Simulation summary

| Formula | Symmetry | System | Method | Result |
|---|---|---|---|---|
| Ra3Sn2Te6 | R-3c | (01-12) surface | DFT (r2SCAN) | ionization potential (IP) 4.45 eV |
| orthorhombic Y3RhSn2 (101) surface | Pnma, No. 62 | - | DFT (r2SCAN) | r2SCAN molecular adsorption energy of CH4 -0.20 eV |
| monoclinic Mg2RhAgSb2 (001) surface | P21/m, No. 11 | - | DFT (r2SCAN) | r2SCAN molecular adsorption energy of H2 -0.06 eV |
| trigonal CaMn2As2 | P-3m1, No. 164 | - | DFT (r2SCAN) | magnetic moment per atom 0.00 μ_B/atom |
| rhombohedral Ir2Pt2Cu | R-3m, No. 166 | - | DFT (r2SCAN) | calculated density 19.62 g cm⁻³; E_hull (compound itself excluded from the hull) 37 meV/atom; E_coh 5.93 eV per atom; density of states at the Fermi energy 0.91 per eV per atom |
| hexagonal Nb3As2S2 | P63/mmc, No. 194 | - | DFT (r2SCAN) | modulus of rigidity (G) 36 GPa; Young's modulus 90 GPa |
| trigonal UHf2C3 (01-13) surface | P-3m1, No. 164 | - | DFT (r2SCAN) | workfunction 3.13 eV |
| tetragonal Hg3Zn3Se4S2 | P-421m, No. 113 | - | r2SCAN+rVV10 | hydrogenic donor binding energy 5.5 meV; hydrogenic donor radius 73.8 angstrom; static relative permittivity ε_r screening a point charge 17.9 |